Computed values

We ran MGGAC on monoclinic Al2GaSe3 (C2/m) and found that its m_h* (harmonic average over directions) is 1.113 m_e.
We ran LDA on VW3S4Te4 (P3m1) (remark: doubtful: it includes the strain energy of another functional's geometry) and found that its E_f is -0.40 eV per atom.